Calculated properties

When interstitial As in wurtzite GaN (P63mc) (in the lowest form on its migration path) is calculated with HSE (remark: a rival form or path lies close; not checked against measurements), the lowest principal value of the defect elastic dipole, q = +3, Fermi energy at the valence-band maximum (expansion positive) is 23.0 eV, the intermediate principal double-force moment of the defect (elastic dipole, positive = expansive), charge +3, Fermi level at the top of the valence band is 27.8 eV and the P1 in the +3 charge state for EF = Ev (elastic dipole principal values ordered P1 ≥ P2 ≥ P3, positive for dilatation of the crystal) is 33.0 eV. When B on C's site next to a vacancy of C in 3C-SiC (F-43m) (in the lowest form on its migration path) is calculated with GGA-PBEsol (remark: not checked against measurements), the lowest principal value of the defect elastic dipole, q = +1, Fermi energy at the valence-band maximum (expansion positive) is 2.8 eV, the intermediate principal double-force moment of the defect (elastic dipole, positive = expansive), charge +1, Fermi level at the top of the valence band is 5.6 eV and the P1 in the +1 charge state for EF = Ev (elastic dipole principal values ordered P1 ≥ P2 ≥ P3, positive for dilatation of the crystal) is 7.4 eV. When the v_Zn–v_O complex in ZnGaInO₄ (P2/m) (cation-ordered structure, lowest-energy configuration for each charge state) is calculated with DD-r2SCAN (remark: not checked against measurements), the lowest eigenvalue of the elastic dipole tensor in charge state 0 (positive for lattice expansion) is -3.8 eV, the second-largest principal component of the elastic dipole tensor for charge state 0 (positive if the defect expands the lattice) is 0.6 eV and the elastic dipole tensor, max. principal value (q = 0, > 0 for expansion) is 6.1 eV. When O on N's site next to interstitial O in β-Si3N4 (P63/m) (in its lowest form at each charge) is calculated with r²SCAN (remark: not checked against measurements), the lowest principal value of the defect elastic dipole, q = -1, Fermi energy at the valence-band maximum (expansion positive) is -2.6 eV, the intermediate principal double-force moment of the defect (elastic dipole, positive = expansive), charge -1, Fermi level at the top of the valence band is -0.8 eV and the P1 in the -1 charge state for EF = Ev (elastic dipole principal values ordered P1 ≥ P2 ≥ P3, positive for dilatation of the crystal) is 12.3 eV. We ran HSE on the point defect Zn_Ga in monoclinic Ga₂O₃ (most stable configuration of each charge state) (remark: the supercell may bias an open shell's anisotropy; not checked against measurements) and found that its lowest principal value of the defect elastic dipole, q = +1, Fermi energy at the valence-band maximum (expansion positive) is 0.4 eV, its intermediate principal double-force moment of the defect (elastic dipole, positive = expansive), charge +1, Fermi level at the top of the valence band is 6.3 eV and its P1 in the +1 charge state for EF = Ev (elastic dipole principal values ordered P1 ≥ P2 ≥ P3, positive for dilatation of the crystal) is 11.3 eV. We ran r²SCAN on the v_Co–Cu_Co complex in fluorite-type CoSi₂ (lowest-energy state along the hop path) (remark: a rival form or path lies close; not checked against measurements) and found that its P_min, lowest principal value of the elastic dipole tensor Pij (P > 0 for expansion) is -2.0 eV, its median of the three elastic dipole tensor eigenvalues (positive when the crystal tends to expand) is -0.9 eV and its highest principal component of the elastic dipole tensor, P_max (positive for expansion of the host) is -0.5 eV. We ran r²SCAN on Rh on In's site in bixbyite In2O3 (Ia-3) (in its lowest form at each charge) (remark: not checked against measurements) and found that its lowest eigenvalue of the elastic dipole tensor in charge state 0 (positive for lattice expansion) is -7.2 eV, its second-largest principal component of the elastic dipole tensor for charge state 0 (positive if the defect expands the lattice) is -6.3 eV and its elastic dipole tensor, max. principal value (q = 0, > 0 for expansion) is -6.3 eV. We ran r²SCAN on the point defect W_Al in sapphire (Al₂O₃) (most stable configuration of each charge state) (remark: the supercell may bias an open shell's anisotropy; not checked against measurements) and found that its lowest principal value of the defect elastic dipole, q = +1, Fermi energy at the valence-band maximum (expansion positive) is 11.5 eV, its intermediate principal double-force moment of the defect (elastic dipole, positive = expansive), charge +1, Fermi level at the top of the valence band is 11.5 eV and its P1 in the +1 charge state for EF = Ev (elastic dipole principal values ordered P1 ≥ P2 ≥ P3, positive for dilatation of the crystal) is 19.2 eV. We ran HSE on the point defect Gaᵢ in AlN (lowest-energy state along the hop path) (remark: a rival form or path lies close; not checked against measurements) and found that its lowest principal value of the defect elastic dipole, q = +1, Fermi energy at the valence-band maximum (expansion positive) is 8.8 eV, its intermediate principal double-force moment of the defect (elastic dipole, positive = expansive), charge +1, Fermi level at the top of the valence band is 17.5 eV and its P1 in the +1 charge state for EF = Ev (elastic dipole principal values ordered P1 ≥ P2 ≥ P3, positive for dilatation of the crystal) is 39.3 eV. We ran r²SCAN on N on O's site next to a vacancy of O in HfZrO4 (Pc) (an ordered alloy, in its lowest form at each charge) (remark: not checked against measurements) and found that its lowest principal value of the defect elastic dipole, q = -1, Fermi energy at the valence-band maximum (expansion positive) is -1.7 eV, its intermediate principal double-force moment of the defect (elastic dipole, positive = expansive), charge -1, Fermi level at the top of the valence band is 0.1 eV and its P1 in the -1 charge state for EF = Ev (elastic dipole principal values ordered P1 ≥ P2 ≥ P3, positive for dilatation of the crystal) is 4.4 eV. When the point defect Ni_Zr in baddeleyite (ZrO₂) (most stable configuration of each charge state) is calculated with HSE (remark: the supercell may bias an open shell's anisotropy; not checked against measurements), the lowest principal value of the defect elastic dipole, q = -2, Fermi energy at the valence-band maximum (expansion positive) is -3.6 eV, the intermediate principal double-force moment of the defect (elastic dipole, positive = expansive), charge -2, Fermi level at the top of the valence band is -2.9 eV and the P1 in the -2 charge state for EF = Ev (elastic dipole principal values ordered P1 ≥ P2 ≥ P3, positive for dilatation of the crystal) is 6.7 eV. We ran r²SCAN on Si on Mo's site in α-MoSi2 (I4/mmm) (remark: not checked against measurements) and found that its P_min, lowest principal value of the elastic dipole tensor Pij (P > 0 for expansion) is -5.7 eV, its median of the three elastic dipole tensor eigenvalues (positive when the crystal tends to expand) is 5.3 eV and its highest principal component of the elastic dipole tensor, P_max (positive for expansion of the host) is 12.9 eV. We ran GGA-PBEsol on the point defect Asᵢ in bromellite (BeO) (lowest-energy state along the hop path) (remark: a rival form or path lies close; not checked against measurements) and found that its lowest principal value of the defect elastic dipole, q = -1, Fermi energy at the valence-band maximum (expansion positive) is 27.7 eV, its intermediate principal double-force moment of the defect (elastic dipole, positive = expansive), charge -1, Fermi level at the top of the valence band is 41.5 eV and its P1 in the -1 charge state for EF = Ev (elastic dipole principal values ordered P1 ≥ P2 ≥ P3, positive for dilatation of the crystal) is 43.9 eV. When the point defect Cu_Si in sinoite (Si₂N₂O) (most stable configuration of each charge state) is calculated with DD-r2SCAN (remark: the supercell may bias an open shell's anisotropy; not checked against measurements), the lowest principal value of the defect elastic dipole, q = -1, Fermi energy at the valence-band maximum (expansion positive) is 3.8 eV, the intermediate principal double-force moment of the defect (elastic dipole, positive = expansive), charge -1, Fermi level at the top of the valence band is 6.6 eV and the P1 in the -1 charge state for EF = Ev (elastic dipole principal values ordered P1 ≥ P2 ≥ P3, positive for dilatation of the crystal) is 13.9 eV. We ran r²SCAN on Ir on Ru's site in hcp Ru (P63/mmc) (remark: the same calculation in PBEsol missed its lab check) and found that its P_min, lowest principal value of the elastic dipole tensor Pij (P > 0 for expansion) is 1.3 eV, its median of the three elastic dipole tensor eigenvalues (positive when the crystal tends to expand) is 1.3 eV and its highest principal component of the elastic dipole tensor, P_max (positive for expansion of the host) is 1.6 eV. When the point defect Ta_Hf in monoclinic HfO₂ (P2₁/c) (most stable configuration of each charge state) is calculated with r²SCAN (remark: the supercell may bias an open shell's anisotropy; not checked against measurements), the lowest eigenvalue of the elastic dipole tensor in charge state 0 (positive for lattice expansion) is -5.3 eV, the second-largest principal component of the elastic dipole tensor for charge state 0 (positive if the defect expands the lattice) is -2.1 eV and the elastic dipole tensor, max. principal value (q = 0, > 0 for expansion) is 0.3 eV. When the point defect Pb_Si in alpha-quartz SiO₂ (P3₂21) (most stable configuration of each charge state) is calculated with HSE (remark: a doubtful state; not checked against measurements), the lowest principal value of the defect elastic dipole, q = -2, Fermi energy at the valence-band maximum (expansion positive) is -0.3 eV, the intermediate principal double-force moment of the defect (elastic dipole, positive = expansive), charge -2, Fermi level at the top of the valence band is 4.2 eV and the P1 in the -2 charge state for EF = Ev (elastic dipole principal values ordered P1 ≥ P2 ≥ P3, positive for dilatation of the crystal) is 12.7 eV. We ran HSE on the point defect Hᵢ in CdTe (lowest-energy state along the hop path) (remark: not checked against measurements) and found that its lowest principal value of the defect elastic dipole, q = +1, Fermi energy at the valence-band maximum (expansion positive) is 5.0 eV, its intermediate principal double-force moment of the defect (elastic dipole, positive = expansive), charge +1, Fermi level at the top of the valence band is 5.0 eV and its P1 in the +1 charge state for EF = Ev (elastic dipole principal values ordered P1 ≥ P2 ≥ P3, positive for dilatation of the crystal) is 6.5 eV. When the Mnᵢ–B_Si complex in Si (most stable configuration of each charge state) is calculated with r²SCAN, the lowest eigenvalue of the elastic dipole tensor in charge state 0 (positive for lattice expansion) is -9.0 eV, the second-largest principal component of the elastic dipole tensor for charge state 0 (positive if the defect expands the lattice) is -6.5 eV and the elastic dipole tensor, max. principal value (q = 0, > 0 for expansion) is -5.7 eV. We ran r²SCAN on the point defect Y_Ge in rutile GeO₂ (P4₂/mnm) (most stable configuration of each charge state) (remark: not checked against measurements) and found that its lowest principal value of the defect elastic dipole, q = -1, Fermi energy at the valence-band maximum (expansion positive) is 15.2 eV, its intermediate principal double-force moment of the defect (elastic dipole, positive = expansive), charge -1, Fermi level at the top of the valence band is 31.8 eV and its P1 in the -1 charge state for EF = Ev (elastic dipole principal values ordered P1 ≥ P2 ≥ P3, positive for dilatation of the crystal) is 33.9 eV. We ran GGA-PBEsol on the v_Ir–Ga_Ir complex in Ir (lowest-energy state along the hop path) (remark: this method missed its lab check) and found that its P_min, lowest principal value of the elastic dipole tensor Pij (P > 0 for expansion) is -12.7 eV, its median of the three elastic dipole tensor eigenvalues (positive when the crystal tends to expand) is -11.9 eV and its highest principal component of the elastic dipole tensor, P_max (positive for expansion of the host) is -10.9 eV. We ran DD-r2SCAN on the N_O–N_O complex in tetragonal rutile SnO₂ (most stable configuration of each charge state) (remark: the supercell may bias an open shell's anisotropy; not checked against measurements) and found that its lowest principal value of the defect elastic dipole, q = -1, Fermi energy at the valence-band maximum (expansion positive) is 7.6 eV, its intermediate principal double-force moment of the defect (elastic dipole, positive = expansive), charge -1, Fermi level at the top of the valence band is 9.3 eV and its P1 in the -1 charge state for EF = Ev (elastic dipole principal values ordered P1 ≥ P2 ≥ P3, positive for dilatation of the crystal) is 9.6 eV. We ran r²SCAN on the O_As–B_Ga complex in GaAs (most stable configuration of each charge state) and found that its lowest principal value of the defect elastic dipole, q = +1, Fermi energy at the valence-band maximum (expansion positive) is -7.0 eV, its intermediate principal double-force moment of the defect (elastic dipole, positive = expansive), charge +1, Fermi level at the top of the valence band is -4.1 eV and its P1 in the +1 charge state for EF = Ev (elastic dipole principal values ordered P1 ≥ P2 ≥ P3, positive for dilatation of the crystal) is 1.9 eV. We ran RPBE on the v_N–S_N complex in TiN (lowest-energy state along the hop path) (remark: a rival form or path lies close; not checked against measurements) and found that its P_min, lowest principal value of the elastic dipole tensor Pij (P > 0 for expansion) is 17.0 eV, its median of the three elastic dipole tensor eigenvalues (positive when the crystal tends to expand) is 18.7 eV and its highest principal component of the elastic dipole tensor, P_max (positive for expansion of the host) is 20.4 eV.